DFT results

CuFSSr(101) slab in P4/nmm, No. 129, Sr-terminated, with CuF beneath, from the bulk band edges by r2SCAN -> ionization energy 2.42 eV
cobalt scandium chloride CoSc₇Cl₁₂ in R3̄, No. 148, (314̄2) surface, Sc-terminated, with CoSc₅Cl₁₂ beneath, from the bulk band edges by r2SCAN -> ionization energy 3.62 eV
SrAu2SnS4 in I222, (011) surface, ending in half a plane of Sr over S, from the bulk band edges by r2SCAN+rVV10 -> ionization energy 4.52 eV
indium zirconium fluoride In₂ZrF₆ in C2/m, No. 12, (001) surface, In-terminated, with 2 F beneath, from the bulk band edges by r2SCAN+rVV10 -> ionization energy 5.37 eV